DFT results

At the DFT-HSE06 level, a substitutional Pd impurity at the Ga site in zinc blende gallium arsenide (F-43m) (charge -1, spin 1, about C3v symmetry, nucleus: Pd with 4 As at 2.44 to 2.46 Å, part of the defect and with the most spin) (remark: transition-metal guests' couplings missed their lab check; the ground state is unsure; sensitive to the k-mesh; the orbital term is left out, and may be large) shows a ¹⁰⁵Pd isotropic hyperfine parameter a of 34.3 MHz and a b(¹⁰⁵Pd) [A∥ = a + 2b] of 10.5 MHz.